Computed values

| Compound | Space group | Case | Theory | Remark | Result |
|---|---|---|---|---|---|
| sinoite (Si$_2$N$_2$O) | - | vanadium replacing Si, spin-3/2 center with charge -2 and roughly C1 symmetry | PBEsol on HSE06 geometries | - | total spin population on the N atoms 0.27 electrons; total spin population on the O atoms 0.09 electrons; total spin population on the Si atoms 0.16 electrons; total spin population on the V atoms 2.47 electrons |
| cubic Y2O3 | Ia-3 | N on O's site next to Si on Y's site, charge -1, spin 1/2, on the Y site with 6 O at a mean 2.28 Å, about C1 symmetry | PBEsol on HSE06 geometries | this charge is never the stable one | total spin population on the N atoms 0.00 electrons; total spin population on the O atoms 0.39 electrons; total spin population on the Si atoms 0.01 electrons; total spin population on the Y atoms 0.60 electrons |